carbon adatom on the (10$\bar{1}$1) surface of ruthenium by optB88-vdW//rev-vdW-DF2 (remark: the same calculation in rev-vdW-DF2 missed its lab check) -> formation energy referenced to gas-phase CH$_{4}$ and H$_{2}$ 0.63 eV
a shorted capacitor of tetragonal (P4mm) BaTiO3 (001) between Co-ended CoAl(001) electrodes, 17 cation planes thick, ending in TiO2, CsCl-type CoAl strained to fit the film, abrupt single-domain model by r²SCAN+rVV10 (remark: not checked against measurements) -> minimum principal strain of the electrode matched to the film (tensile positive) -0.5 %, maximum principal strain of the electrode matched to the film (tensile positive) -0.5 %
substitutional fluorine impurity (F_O) in low-density (5.53 g cm⁻³) amorphous InGaZnO$_{4}$, at an O site originally bonded to Ga at 1.83 Å, Zn at 1.98 Å, In at 2.16 Å, Zn at 2.49 Å by DD-PBE0 (remark: a learned potential made the glass; not checked against measurements; one site in one model) -> (-/+) level's depth below the conduction band minimum -0.24 eV
α-Al2O3 (R-3c), C on Al's site, charge +1 by r²SCAN (remark: such values missed their lab check, which had only other elements) -> initial-state Al 2p core-level shift (CLS) in binding energy vs. pristine bulk, mean over 3 atoms 2.9 Å from the defect centre 0.76 eV, initial-state Al 2p core-level binding-energy shift relative to the perfect crystal (single atom 3.1 Å from the defect center, lower value of the 2 inequivalent sites at that distance) 0.50 eV, initial-state ΔE$_{B}$(Al 2p) w.r.t. perfect crystal (one atom at r = 3.1 Å from defect center, higher-valued of 2 site types at this r) 0.65 eV
amorphous In-Ga-Zn oxide (In:Ga:Zn = 1:1:2), O vacancy (charge +1; the missing O was bonded to 1 In, 1 Ga and 2 Zn; nearest metals Zn at 1.9 Å, Zn at 1.9 Å, In at 2.2 Å, Ga at 2.9 Å and Ga at 3.6 Å) by HSE (remark: not checked against measurements; a learned potential made the glass; it may ionize in a larger cell) -> energy above the average of the two neighbouring charge states (positive values indicate a form that is never stable) 0.48 eV
CuAl2 (I4/mcm), free-standing 0.75 nm thick (101) film, 12 atomic layers, both faces Al-terminated and cut 0.34 Å above the next Cu layer by PBEsol on rescaled r²SCAN geometries (remark: this method missed its lab check on elements' work functions) -> Φ 4.54 eV
amorphous In2O3, O atom (neighbours In at 2.03 Å (which has 5 O), In at 2.19 Å (6 O), In at 2.21 Å (6 O), In at 2.22 Å (5 O); 2.58 Å from the defect) at an O vacancy (charge +2; the missing O was bonded to 4 In; nearest metals In at 1.9 Å, In at 2.3 Å, In at 2.6 Å, In at 2.8 Å and In at 3.0 Å), 1 eV broadening, energy scale calibrated to ZnO's measured peak by r²SCAN with half a core hole (remark: such values missed their lab check; a learned potential made the glass) -> oxygen K-edge photoabsorption onset (defined by σ reaching 0.25 Mb) 531.99 eV, spectral centroid E$_{c}$ of the oxygen K-edge absorption in the range 528 to 548 eV 538.12 eV, O K-edge NEXAFS peak position (1st of 3) 534.6 eV, energy position of oxygen K-edge XANES peak 2 of 3 536.7 eV, energy position of peak 3 of 3 in the O K-edge absorption spectrum 540.4 eV
Ge(100)-(2×1) with H-Ge-Ge-H surface dimers, reaction Ge-H* + BCl3 → Ge-BCl2* + HCl (ligand exchange on a hydrogen-ended surface), 1.28 nm² cell by rev-vdW-DF2//r²SCAN+rVV10 (remark: not checked against measurements) -> reactant adsorption energy (negative if bound) -0.29 eV, reaction energy after desorption of the gaseous product, relative to the separated reactants 0.47 eV, energy of the adsorbed products relative to the separated reactants, before desorption 0.30 eV, desorption energy E$_{des}$ (gaseous product) 0.17 eV
gaseous Ta(SH)3, name: tris(sulfanyl)tantalum by B2GP-PLYP-D3(BJ)//ωB97X-D3(BJ) (remark: not checked against measurements; a ground state's spin is unsure; the neutral has a lower form) -> vertical ionization energy 7.75 eV, adiabatic IE 7.02 eV, VEA 1.04 eV, adiabatic electron affinity EA_ad (anion undergoes rearrangement) 3.37 eV
B2 RuAl (Pm-3m), Au on Ru's site by RPBE (remark: not checked against measurements) -> V$_{rel}$ 3.7 Å3, strain derivative of the formation energy under tensile biaxial strain in the (001) plane -47 meV/%, strain coefficient of the formation energy for uniaxial stress along [100], tension positive -16 meV/%
amorphous 5:1:3 indium-gallium-zinc oxide, O atom (bonded to 2 In, 1 Ga and 1 Zn; 3.04 Å from the defect) at an O vacancy (charge 0; the missing O was bonded to 2 In and 1 Zn; nearest metals In at 1.4 Å, In at 2.1 Å, Zn at 2.2 Å, In at 3.2 Å and Zn at 3.3 Å) by r²SCAN (remark: not checked against measurements; a learned potential made the glass; with the core hole its sign may differ) -> initial-state contribution to the O 1s binding energy shift from the average over O atoms in the defect-free film 0.63 eV, initial-state O 1s core-level shift (CLS) from the same atom's binding energy in the pristine structure -0.10 eV
the gas-phase reaction [La(NCO)3]2 → 2 La(NCO)3 by a collision-limit estimate on PBE0-D3(BJ) (remark: not checked against measurements; the dimer is a loose pair) -> log10 of an upper bound on the high-pressure rate constant in s⁻¹ at 200 °C -5.8, log10 of an upper bound on the high-pressure rate constant in s⁻¹ at 300 °C -1.2, log10 of an upper bound on the high-pressure rate constant in s⁻¹ at 400 °C 2.0
tetragonal (P42/nmc) Hf0.5Zr0.5O2 with La on 6.25% of the cation sites, Ti on 3.12% of the cation sites and compensating vacancies on 1.56% of the O sites, stress-free, one quasi-random Zr15Hf14La2TiO63 cell by HSE (remark: not checked against measurements; the tetragonal cell is distorted, and is tetragonal only on average) -> calculated VBM–CBM gap (counting any defect levels) 5.4 eV
wurtzite ZnO (P63mc), Cu on Zn's site next to interstitial Zn, charge +1, atom: O with 1 Cu at 1.84 Å and 4 Zn at 2.03 to 2.24 Å, 1.8 Å from the defect by HSE06 ΔSCF on r²SCAN geometries (remark: such values missed their lab check) -> O 1s XPS chemical shift relative to the defect-free host 0.99 eV
an isolated pair of neutral Ti and La atoms, lowest electronic state found, relative to the separate atoms by scalar-relativistic r²SCAN (remark: not checked against measurements; r2SCAN's free Ti atom has a configuration that isn't the lowest in CCSD(T); r2SCAN's free La atom has a configuration that isn't the lowest in CCSD(T)) -> two-body interaction energy at 1.6 Å separation 10.05 eV, two-body interaction energy at 1.8 Å separation 2.174 eV, two-body interaction energy at 2 Å separation -0.769 eV, two-body interaction energy at 2.2 Å separation -1.703 eV
β-Si$_{3}$N$_{4}$, antisite N on the Si sublattice, charge -1 by r²SCAN (remark: such values missed their lab check) -> defect-induced change in the 1s binding energy of one nitrogen atom 3.2 Å from the center of the defect (initial-state model, relative to the perfect crystal) -0.27 eV, defect-induced change in the 1s binding energy of one nitrogen atom 3.6 Å from the center of the defect (initial-state model, relative to the perfect crystal) -0.86 eV
amorphous 1:3:6 indium-gallium-zinc oxide, Zn atom (bonded to 4 O at 1.94 to 2.11 Å), defect-free, quenched sample 4 by HSE06 on r²SCAN geometries (remark: such values missed their lab check; a learned potential made the glass) -> C_Q (e²qQ/h) of ⁶⁷Zn 22.4 MHz
vacuum-separated Hf$_{0.5}$Zr$_{0.5}$O$_{2}$ ($\bar{1}$11) slab containing 3 cation layers and constructed from the monoclinic structure (space group P21/c), Hf and Zr in alternate planes, with 4 × (O replaced by 2 F) on each face per 44 Å² cell by HSE06 on r²SCAN+rVV10 geometries (remark: this method missed its lab check; the k-mesh can miss a band edge) -> depth of the bulk valence band maximum below the average of the two surface vacuum levels 10.65 eV
AlCl3/β-Ga2O3(010) adsorption system, bare surface, non-dissociative adsorption, θ = 0.73 nm⁻² by HSE06-D3//r²SCAN+rVV10 (remark: not checked against measurements; the surface is metastable, as it has a lower form; at best metastable, as a reacted form is lower in r2SCAN+rVV10) -> E$_{ad}$ referenced to 0.5 Al$_{2}$Cl$_{6}$ -3.02 eV
the reaction MoO(NH)Cl3* + H* → MoO(NH)Cl2* + HCl* on Mo/N-terminated β-Mo2N(001) by RPBE//rev-vdW-DF2 (remark: this method puts whole depositions too far uphill) -> ΔE$_{rxn}$ (species adsorbed separately) 1.08 eV
gas-phase reaction GaI3 + HF → GaFI2 + HI by transition-state theory on ωB97M-V//PBE0-D3(BJ) (remark: not checked against measurements; the saddle lies below the separated products; the barrier from the reactants' complex may be much higher) -> lg(k′/s⁻¹) at 200 °C and 100 Pa coreactant partial pressure, pseudo-first-order -0.7, lg(k′/s⁻¹) at 300 °C and 100 Pa coreactant partial pressure, pseudo-first-order 0.0, lg(k′/s⁻¹) at 400 °C and 100 Pa coreactant partial pressure, pseudo-first-order 0.5
perovskite-phase LaAlO$_{3}$, (110) film at -2% biaxial strain, space group Imma, pseudocubic axes a ≤ b by PBEsol on r²SCAN+rVV10 geometries (remark: not checked against measurements) -> average BEC of La along a 4.49 e, average Born effective charge of La along the b axis 4.50 e, site-averaged BEC of La along c 4.37 e, average BEC of Al along a 2.90 e, average Born effective charge of Al along the b axis 2.91 e, site-averaged BEC of Al along c 2.89 e
β-ZrF4(100), reaction Zr(NMe2)* + F* + HNMe2(g) → Zr(NMe2)2* + HF(g) at a top Zr atom (originally bonded to 6 F), 1.54 nm² cell by HSE06-D3(BJ)//r²SCAN+rVV10 (remark: not checked against measurements; a state may be metastable) -> reaction energy for uptake of the ligand 1.09 eV
zinc-blende SiGe (F$\bar{4}$3m, No. 216), interstitial Ca diffusion, an ordered alloy, path: the lowest for long-range travel, charge +2 by HSE (remark: not checked against measurements) -> diffusion barrier 1.58 eV, volume of migration, defined as +∂E$_{m}$/∂p 4.7 Å3, rate of change of the diffusion barrier with equibiaxial tensile strain in the (001) plane -32 meV/%, lowest (signed) strain coefficient of the migration energy among orientations, under uniaxial tension along [110] -71 meV/%, (∂E$_{m}$/∂ε)_max over orientations, uniaxial stress along [110], tension positive 40 meV/%